We ran transition-state theory on r2SCAN+rVV10 on GaCl3 adsorbed on a full inhibitor layer of (dimethylamino)trimethylsilane (bound by SiMe3(NMe2) + H* → SiC3H9* + C2H7N; 2.5 per nm²), less one molecule per cell, on a-HfO2 with an OH site density of 6.7 sites/nm² (surface cell area 1.19 nm²) (remark: not checked against measurements; one patch of a glass that a learned potential made; with estimated vibrations) and found that its Arrhenius Ea for molecular desorption at 250 °C is 1.95 eV, its log10 of the pre-exponential factor for molecular desorption in s⁻¹ at 250 °C is 18.2, its lg(k_des/s⁻¹), molecular desorption, T = 150 °C is -5.0, its lg(k_des/s⁻¹), molecular desorption, T = 250 °C is -0.6 and its lg(k_des/s⁻¹), molecular desorption, T = 350 °C is 2.4.